First-principles data

Au2BaGeSn (space group P4/nmm, tetragonal)
functional: r2SCAN meta-GGA
plasma energy ħω_p: 4.42 eV
r.m.s. Fermi speed: 6.46 ×10⁵ m/s
ρ0λ product: 17.5 ×10⁻¹⁶ Ω m²
plasma frequency along the direction where it is lowest: 2.69 eV
ωp,max: 5.07 eV
resistivity–mean free path product along the best axis: 13.2 ×10⁻¹⁶ Ω m²